Simulation summary

We ran DD-r2SCAN on the Zr_Ga–v_Ga complex in beta-Ga2O3 (ground-state structure at each charge state q) (remark: not checked against measurements) and found that its V_rel (q = 0) is 5.1 Å³.
When the P_In–P_In complex in cubic InP (F-43m, No. 216) (charge -1, spin 1/2, about C1 symmetry, nucleus: P with 3 P at 2.22 to 2.26 Å, part of the defect, 4.81 Å from the atom with the most spin) is calculated with r2SCAN on HSE06 geometries (remark: this charge is never the stable one; rough, as it's sensitive to the k-mesh; the isotropic part lacks core polarization), the isotropic ³¹P hyperfine coupling constant is -6.80 MHz and the ³¹P anisotropic hyperfine coupling constant b (A∥ = a + 2b) is 3.16 MHz.
We ran PBE0-D3(BJ)//ωB97X-D3(BJ) on the gas-phase dissociative ionization e⁻ + Co(EtCp)F → CoF + EtCp⁺ + 2 e⁻ (remark: not checked against measurements; a ground state's spin is unsure) and found that its reaction threshold energy from thermochemistry at 0 K is 11.32 eV.
We ran HSE06 on the N_O–S_O complex in wurtzite ZnO (P6_3mc, No. 186) (charge +2, spin 1/2, about C1 symmetry, nucleus: Zn with 3 O at 1.92 to 1.95 Å and 1 S at 2.33 Å, 3.24 Å from the atom with the most spin) (remark: the isotropic part lacks core polarization) and found that its isotropic part of the zinc-67 hyperfine coupling is -5.61 MHz and its axial hyperfine parameter b(⁶⁷Zn) (where A∥ = a + 2b) is 0.78 MHz.
We ran r2SCAN on HSE06 geometries on Cr_Ge in diamond-cubic Ge (Fd-3m, No. 227) (at the measured lattice, charge -1, spin 3/2, about C3v symmetry, nucleus: Ge with 4 Ge at 2.42 to 2.45 Å, 4.12 Å from the atom with the most spin, mean of 3 alike) (remark: may be spin-contaminated; sensitive to the k-mesh; rough, as it's sensitive to the k-mesh; the isotropic part lacks core polarization) and found that its ⁷³Ge isotropic HF parameter a is -8.92 MHz and its uniaxial part (A∥ − A_iso)/2 of the Ge-73 hyperfine tensor is -0.23 MHz.
We ran DD-PBE0 on HSE06 geometries on Se_O in c-In2O3 (charge +1, spin 1/2, about C1 symmetry, nucleus: In with 5 O at 2.09 to 2.24 Å and 1 Se at 2.90 Å, 2.9 Å from the atom with the most spin) (remark: this charge is never the stable one; the sign means little, as η is near 1) and found that its quadrupolar coupling constant CQ of ¹¹⁵In is 137 MHz.
When bulk diffusion of B in Rh is calculated with rev-vdW-DF2 (remark: the same calculation in r2SCAN missed its lab check), the sum of migration energy and any defect formation energy is 2.10 eV.
When the aqueous etch step in which water, assisted by H3PO4, cleaves the Si-Si bond of the Si cluster model SiHF2-SiH3 (3 additional explicit water molecules, 1 M etchant, associative mechanism) is calculated with LC-ωPBE-D3(BJ)/SMD//B3LYP-D4 (remark: this method missed its lab check; the change with temperature is unreliable), the decadic logarithm of the Eyring–Polanyi rate per bond in s⁻¹ at 80 °C with etchant at 1 mol dm⁻³ is -5.2 and the decadic logarithm of the Eyring–Polanyi rate per bond in s⁻¹ at 160 °C with etchant at 1 mol dm⁻³ is -3.7.
We ran r2SCAN on the C_O–Cu_i complex in corundum (Al2O3) (in the q = -1 charge state) and found that its Bader charge of one Al atom 1.8 Å from the defect center is 2.45 e, its Bader charge of one Al atom 2.0 Å from the defect center is 2.46 e, its Bader charge of one Al atom 2.1 Å from the defect center is 2.48 e, its O Bader charge averaged over 2 atoms located 2.4 Å from the center of the defect is -1.65 e, its O Bader charge averaged over 2 atoms located 2.5 Å from the center of the defect is -1.67 e and its Bader charge of one Al atom 2.7 Å from the defect center is 2.49 e.
We ran TASK on a near-interfacial V_Ge center in a GeO2-on-Ge(001) stack (5.1 Å deep on the Ge side of interface 1, 4 Ge bonds at the site) (remark: one site in one model; a nearby site is lower; a lower state of another sort isn't counted; not converged with the cell's size; the same calculation in HSE06 missed its lab check) and found that its effective Hubbard correlation energy U of the defect at charge -3 is 0.25 eV.
When the Ti_Si–F_i complex in 4H-SiC (ground-state structure at each charge state q) is calculated with HSE06 (remark: not checked against measurements), the ΔEf (q = +1, EF = E_VBM) at a hydrostatic volume change ΔV/V0 = -1.5% is 330 meV, the ΔEf (q = +1, EF = E_VBM) at a hydrostatic volume change ΔV/V0 = +1.5% is -319 meV, the strain-induced shift in formation energy under -2% in-plane biaxial strain on (001), q = +1, EF = E_VBM is 676 meV, the strain-induced shift in formation energy under +2% in-plane biaxial strain on (001), q = +1, EF = E_VBM is -473 meV, the formation enthalpy change of the defect in charge state +1 with uniaxial loading along [100] to -1% strain, preferred orientation, Fermi energy at the valence-band edge is 177 meV and the formation enthalpy change of the defect in charge state +1 with uniaxial loading along [100] to +1% strain, preferred orientation, Fermi energy at the valence-band edge is -82 meV.
We ran a mean-field microkinetic model on optB88-vdW//rev-vdW-DF2 (worse than guessing on published processes) on thermal ALD, film: Mo5Si3, starting surface: Mo5Si3(110), Si-terminated, pulse sequence: MoOCl4, SiH3Cl (doses: 10 Pa for 2 s then 100 Pa for 10 s, with 5 s purges) (remark: this model missed its lab check; saturation is unsure, as dense layers rebuild the surface; no growth of Mo5Si3, with solid SiO2 favoured; that may be false, as this functional puts deposition too far uphill) and found that its net Mo growth per cycle at 400 °C is 0.00 atoms/nm² and its net Si growth per cycle at 400 °C is 0.00 atoms/nm².
When wurtzite-phase Al0.75Sc0.25N in which arsenic occupies 4.17% of the anion positions (stress-free, single Al36Sc12N46As2 special quasirandom structure, lowest-barrier path found without constraints for polarization reversal in 48 formula units) is calculated with HSE06 on r2SCAN+rVV10 geometries, the calculated energy gap (at the transition state) is 3.51 eV.
When a free-standing 2.11 nm diameter [100] nanowire of CoAl (Pm-3m) (88 atoms per repeat, as Al44Co44) is calculated with r2SCAN on rescaled PBEsol geometries (remark: this method missed its lab check on elements' work functions), the Φ is 4.42 eV.
When Zn diffusion along the Σ17 (410)[001] symmetric tilt grain boundary in fcc Cu is calculated with PBEsol (remark: the same calculation in r2SCAN missed its lab check; may depend on the cell's width), the activation energy difference relative to bulk diffusion, along the easiest direction is -1.34 eV and the ΔQ + E_seg for the direction of lowest activation energy, with ΔQ = Qgb − Q_bulk is -1.55 eV.
When an ordered monolayer of the amine C10H6F17N (R-NH2 → RNH2*, R = 1H,1H,2H,2H-perfluorodecyl) on pristine MgO(100) (packing density 3.25 molecules/nm², 2 per supercell) is calculated with rev-vdW-DF2 (remark: this kind of calculation missed its lab check), the monolayer thickness (top atom of the uncoated surface to top atom of the molecules, excluding H) is 13.9 Å.